[rev-vdW-DF2] 1T-TiSe₂ (space group #164), optimized at 4 GPa from an initial P-3c1 cell: enthalpy relative to the R-3m structure = -78.06 meV/atom